Computed values

Within PET-OMat-S (machine-learned potential), Hg3Zn3Se2S2Te2 [Cm] is found to have a volume of 28 Å³ per atom.
Within PET-MAD-S 1.6 (machine-learned potential), CsRbLi<sub>4</sub>Br<sub>6</sub> (cesium rubidium lithium bromide) [C2/m, No. 12] is found to have a volume of 28 Å³ per atom.